{"compound": "(31-40)-oriented 180° domain wall in AlN with the wurtzite structure", "system": "IDB*-type boundary kinked every 3½ cells, advancing by displacement of its kinks, biaxially strained by -3% in the plane normal to the polar axis", "method": "r2SCAN+rVV10", "remark": "not checked against measurements; small changes of the gap are unreliable", "calculated bandgap energy (of a single domain, on the supercell's k-mesh) [eV]": 5.31, "calculated bandgap energy (with the walls, on the supercell's k-mesh) [eV]": 5.33, "VBM position relative to the single-domain VBM [eV]": -0.03, "ΔE_c relative to a single domain [eV]": -0.02}
{"compound": "anatase TiO2 with 2 La for Ti and 1 O vacancy in 24 formula units", "system": "lowest arrangement found, stress-free, space group Pmm2", "method": "HSE06 on r2SCAN+rVV10 geometries", "remark": "not checked against measurements; the anatase cell is partly reconstructed; its symmetry isn't settled", "calculated bandgap energy [eV]": 3.30}
{"compound": "o-HfO2:Si (Pca2₁, 12.5% of cations) with the dopants filling successive neighbouring cation planes stacked along [100]", "system": "homogeneous switching via polar/spacer layer exchange, stress-free Hf28Si4O64 cell", "method": "HSE06 on r2SCAN+rVV10 geometries", "calculated bandgap energy (at the transition state) [eV]": 5.89}
{"compound": "Ga0.75Sc0.25N with 4.17% cation-site In doping in the layered-hexagonal (h-BN-type) phase, layers held planar", "system": "zero external stress, random alloy modelled by one Ga34Sc12In2N48 SQS", "method": "GGA-PBEsol", "remark": "the same calculation in HSE06 missed its lab check", "calculated bandgap energy (counting any defect levels) [eV]": 1.49}
{"compound": "gallium-doped tetragonal Hf0.5Zr0.5O2 (space group P42/nmc) with Ga on 6.25% of its cation sites and compensating vacancies on 1.56% of its O sites", "system": "polar-phase (111) in-plane lattice, ε_∥ = +2%, this phase in its lowest-energy epitaxial orientation, single quasirandom Hf15Zr15Ga2O63 supercell", "method": "DFT-LDA", "remark": "not checked against measurements; the tetragonal cell is distorted, and is tetragonal only on average", "calculated bandgap energy (counting any defect levels) [eV]": 4.01}
{"compound": "zb-Al0.75Sc0.25N:Y with Y on 4.17% of cation sites", "system": "zero external stress, random alloy modelled by one Al34Sc12Y2N48 SQS", "method": "HSE06 on r2SCAN+rVV10 geometries", "remark": "this method missed its lab check", "calculated bandgap energy (counting any defect levels) [eV]": 3.93}
{"compound": "Janus S–Mo–Te monolayer (H-MoSTe) placed S face down on single-layer MoSe2 with the AbA CbC stacking pattern", "system": "atomic planes listed from the bottom, A/B/C for anions, layers strained to share one in-plane unit cell", "method": "optB86b-vdW", "remark": "not checked against measurements", "calculated bandgap energy [eV]": 0.41}
{"compound": "oxygen-deficient antipolar Pbca ZrO2 with cation fractions of 12.5% La and 6.25% Ti compensated by vacancies at 3.12% of the oxygen positions", "system": "zero external stress, random alloy modelled by one Zr26La4Ti2O62 SQS", "method": "HSE06 on r2SCAN+rVV10 geometries", "remark": "not checked against measurements", "calculated bandgap energy (counting any defect levels) [eV]": 4.82}
{"compound": "perovskite BaTiO3 with 1 Mg and 2 Ta both substituting for Ti per 8 formula units", "system": "lowest in energy of the arrangements tried, relaxed to σ_ij = 0, Cm space group", "method": "DD-PBE0 on r2SCAN+rVV10 geometries", "remark": "not checked against measurements", "calculated bandgap energy [eV]": 3.83}
{"compound": "Hf-doped rutile TiO2 (1 Hf replacing Ti in 8 formula units)", "system": "(101) epi layer, fully strained to IrO2, sp. gr. P-1", "method": "GGA-PBEsol", "remark": "not checked against measurements; for one orientation of the dopants", "calculated bandgap energy [eV]": 1.97}
{"compound": "SrTiO3/BaZrO3 superlattice (perovskite structure, (110) orientation)", "system": "alternating 2 and 2 cation planes, zero stress, space group P2", "method": "HSE06 on r2SCAN+rVV10 geometries", "remark": "not checked against measurements; its symmetry isn't settled", "calculated bandgap energy [eV]": 3.95}
{"compound": "monoclinic P21/c phase of HfO2 with 1.56% of the O atoms removed for charge compensation and 6.25% of the cations replaced by Al, layer by layer, in adjacent cation planes normal to the b axis of the ferroelectric phase", "system": "fully relaxed Hf30Al2O63 supercell", "method": "r²SCAN", "remark": "not checked against measurements", "calculated bandgap energy (counting any defect levels) [eV]": 4.43}
{"compound": "Gd-doped wurtzite GaN with Gd on 41.7% of cation sites", "system": "stress-free, single Ga28Gd20N48 special quasirandom structure, collective polarization reversal through the hexagonal-BN-like intermediate", "method": "HSE06 on r2SCAN+rVV10 geometries", "remark": "4f levels left out", "calculated bandgap energy (at the transition state) [eV]": 2.09}
{"compound": "monoclinic (P21/c) HfO2 with Al on 3.12% of the cation sites, Sc on 3.12% of the cation sites and compensating vacancies on 1.56% of the O sites", "system": "stress-free, one quasi-random Hf30AlScO63 cell", "method": "DFT-LDA", "remark": "not checked against measurements", "calculated bandgap energy (counting any defect levels) [eV]": 3.79}
{"compound": "dysprosium-doped ZrO2 in the polar Pca2_1 phase, Dy on 18.8% of cation sites with compensating V_O on 4.69% of O sites", "system": "zero external stress, random alloy modelled by one Zr26Dy6O61 SQS", "method": "HSE", "remark": "not checked against measurements; the polar phase is strongly distorted; a more distorted form of the stress-free polar phase is lower; 4f levels left out", "calculated bandgap energy (counting any defect levels) [eV]": 5.02}
{"compound": "rutile-type TiO2 with 2 substitutional Al on the Ti sublattice and 1 vacancy on the O sublattice per 16-formula-unit cell", "system": "(110) epilayer commensurately strained on SnO2, most stable atomic arrangement identified, sp. gr. P1", "method": "HSE06 on r2SCAN+rVV10 geometries", "remark": "not checked against measurements; the rutile cell can't hold a distortion that may lower it; for one orientation of the dopants", "calculated bandgap energy [eV]": 3.70}
{"compound": "tetragonal P42/nmc Hf0.5Zr0.5O2 with Gd and Ta substituting 3.12% and 3.12% of the cations, respectively", "system": "zero external stress, random alloy modelled by one Hf15Zr15GdTaO64 SQS", "method": "HSE", "remark": "not checked against measurements; 4f levels left out", "calculated bandgap energy (counting any defect levels) [eV]": 5.66}
{"compound": "(11-20)-oriented 180° domain wall in GaN with the wurtzite structure", "system": "armchair inversion domain boundary, -1% biaxial strain perpendicular to the c axis", "method": "HSE06 on r2SCAN+rVV10 geometries", "remark": "not checked against measurements; small changes of the gap are unreliable", "calculated bandgap energy (of a single domain, on the supercell's k-mesh) [eV]": 3.28, "calculated bandgap energy (with the walls, on the supercell's k-mesh) [eV]": 3.36, "VBM position relative to the single-domain VBM [eV]": -0.03, "ΔE_c relative to a single domain [eV]": 0.05}
{"compound": "a 5-layer stack of WSe2 in AbA BcB CbC BaB AbA stacking", "system": "sites lettered from the bottom, anions in capitals", "method": "optB86b-vdW", "remark": "not checked against measurements", "calculated bandgap energy [eV]": 1.06}
{"compound": "AbC AcB-stacked antiparallel bilayer HfS2", "system": "in-plane lattice strained +2% along both axes, site letters run upward, cations lowercase and anions uppercase", "method": "rev-vdW-DF2", "remark": "not checked against measurements", "calculated bandgap energy [eV]": 1.35}
{"compound": "α-PbO2-type TiO2 with 1 Pb for Ti and 1 O vacancy in 16 formula units", "system": "lowest arrangement found, stress-free, space group P1", "method": "HSE06 on r2SCAN+rVV10 geometries", "remark": "not checked against measurements; the α-PbO2-type cell is partly reconstructed; the α-PbO2-type cell's phonons weren't tested", "calculated bandgap energy [eV]": 3.78}
{"compound": "antipolar Pbca-ZrO2 with 3.12% of the host cations replaced by strontium and 1.56% of the oxygen sites left vacant to compensate", "system": "polar-phase (111) in-plane lattice, ε_∥ = -3%, this phase in its lowest-energy epitaxial orientation, single quasirandom Zr31SrO63 supercell", "method": "HSE06 on r2SCAN+rVV10 geometries", "remark": "not checked against measurements", "calculated bandgap energy (counting any defect levels) [eV]": 5.43}
{"compound": "yttrium-doped Hf0.5Zr0.5O2 in the polar Pca2_1 phase, Y on 12.5% of cation sites with compensating V_O on 3.12% of O sites", "system": "zero stress, single Hf14Zr14Y4O62 SQS, homogeneous polarization switching via Pbcm, O ions crossing the cation planes", "method": "HSE06 on r2SCAN+rVV10 geometries", "calculated bandgap energy (at the transition state) [eV]": 4.80}
{"compound": "t-phase HfO2 (P42/nmc) doped with 3.12% V (cation-site basis) and 1.56% N (anion-site basis)", "system": "zero external stress, random alloy modelled by one Hf31VO63N SQS", "method": "HSE06 on r2SCAN+rVV10 geometries", "remark": "not checked against measurements; the tetragonal cell is distorted, and is tetragonal only on average", "calculated bandgap energy (counting any defect levels) [eV]": 4.08}